amorphous Al2O3 on monolayer MoS2, Mo atom (bonded to 5 S at 2.37 to 2.39 Å; 2.4 Å from the defect's centre; 2.9 Å into the monolayer MoS2 from the other interface) at an S vacancy (charge -2; spin moment 2 μB; 1.6 Å into the monolayer MoS2 from the interface) in a stack by r2SCAN ΔSCF on HSE06+D3(BJ) geometries (remark: atoms' shifts narrowly missed their lab check; one small model of the interface; the mean of any spin-split line) -> E_B(Mo 3d, with defect) − E_B(Mo 3d, same atom without defect) -1.60 eV